Calculated properties

According to r2SCAN+U, the (0001) surface of aluminum chromium oxide Al4Cr2O9 in P-3c1, #165 (Al termination above 3 O, from the bulk band edges) has a valence band maximum below the vacuum level of 5.99 eV.
According to HSE, the (001) surface of chalcopyrite InAlAs2 in I-42d, #122 (half a layer of InAl termination above 2 As, from the bulk band edges) has a valence band maximum below the vacuum level of 5.20 eV.